Calculated properties

O vacancy with added N near the amorphous SiO2/amorphous InGaZnO4 interface (0.3 angstroms inside the SiO2 (amorphous) from interface 1) was studied in HSE06 (remark: one site in one model), where its net spin moment (charge state -1) equals 0.00 μB, its length of the N atom's shortest bond, to Si (charge state -1) equals 1.74 Å and its intrinsic atomic orbital (IAO) charge of the N atom (charge state -1) equals -1.17 e.

Within HSE06, O-site N with added F close to the a-Al2O3/a-InGaZnO4 interface (6.5 angstroms inside the InGaZnO4 (amorphous) from interface 1) (remark: one site in one model) is found to have a net spin moment (charge state -2) of 0.00 μB.

Within HSE06, an N dangling bond (backed by two Si) with Se in place of the N near the interface of nitrided SiO2 on Si(001) (2.0 Å into the amorphous SiO2 from interface 2) (remark: one site in one model) is found to have a net spin moment (charge state 0) of 0.00 μB, a length of the Se atom's shortest bond, to Si (charge state 0) of 2.222 Å and an intrinsic atomic orbital (IAO) charge of the Se atom (charge state 0) of -0.36 e.

Within HSE06, a C vacancy near the interface of SiO2 on 4H-SiC(1-100) (5.6 Å into the 4H-SiC from interface 1, at a site bonded to 4 Si) (remark: one site in one model) is found to have a net spin moment (charge state -1) of 1 μB, a shortest distance across the vacancy, Si-Si (charge state -1) of 2.48 Å and a largest Hirshfeld spin of one atom, on Si (charge state -1) of 0.23 μB.

an O vacancy with added 2 H near the interface of amorphous Al2O3 on amorphous InGaZn4O7 (2.2 Å into the amorphous InGaZn4O7 from interface 1) was studied in HSE06 (remark: one site in one model), where its net spin moment (charge state +1) equals 1 μB and its largest Hirshfeld spin of one atom, on Zn (charge state +1) equals 0.19 μB.

Al on Zn's site with added H near the interface of amorphous HfO2 on amorphous InGaZn4O7 (2.3 Å into the amorphous InGaZn4O7 from interface 1) was studied in HSE06 (remark: one site in one model), where its net spin moment (charge state +2) equals 0.00 μB.